First-principles data

Calculations on Br on Se's site in Nb2Pd3Se8 (Pbam) (site 4h at 0.07 0.38 0.5) with r²SCAN with HSE06 band edges (remark: further charges may be stable) yield a trap level E$_{t}$ − E$_{v}$ (0/+) of 0.80 eV and a trap depth E$_{c}$ − E$_{t}$ (0/+) of 0.21 eV.

With r²SCAN with HSE06 band edges, we obtain for interstitial Er in xenotime ErPO$_{4}$ (remark: 4f levels left out) a trap level E$_{t}$ − E$_{v}$ (+/3+) of 4.06 eV, a trap depth E$_{c}$ − E$_{t}$ (+/3+) of 4.03 eV, a trap level E$_{t}$ − E$_{v}$ (−/+) of 5.33 eV, a trap depth E$_{c}$ − E$_{t}$ (−/+) of 2.75 eV, a trap level E$_{t}$ − E$_{v}$ (3−/−) of 6.62 eV and a trap depth E$_{c}$ − E$_{t}$ (3−/−) of 1.47 eV.